DFT results

Within HSE06@PBE, orthorhombic SrZnOTe (No. 63) is found to have a calculated energy band gap of 2.24 eV. Within revTPSS, rhombohedral lithium manganese vanadium oxide Li₂MnV₃O₈ (No. 160) (under uniaxial strain of -1.5% in the [0001] direction, other dimensions fixed) is found to have an average electron effective mass of 1.79 m_0. Within DFT-PBEsol, trigonal sodium indium scandium oxide Na₂InScO₄ (No. 164) (remark: doubtful) is found to have a harmonic average of the effective mass of holes over crystal directions of 1.252 m_0. CrSi4NbN6 (P-3m1) was studied in DFT-PBEsol, where its magnetic moment equals 0.27 Bohr magnetons per atom. Within DFT-PBE, monoclinic WGeSi₂O₈ (No. 12) (under uniaxial strain of -0.5% in the [010] direction) is found to have a total energy per atom referenced to zero strain of 0.301 meV per atom and a longitudinal stress in uniaxial tension (+) or compression (−) of -1.918 GPa. Within DFT-PBE, rhombohedral AlBSb₂ (No. 160) is found to have a ΔEf of 0.28 eV/atom. Within MACE-MPA-0 (machine-learned potential), Sn2SeTe (Cm) (+0.75% uniaxial strain along [001]) is found to have a total energy per atom referenced to zero strain of 0.184 meV per atom and a longitudinal stress in uniaxial tension (+) or compression (−) of 0.250 GPa. A sheet of MnS2 was studied in DFT (r2SCAN) (remark: not the ground state; doubtful), where its electron affinity equals 5.40 eV.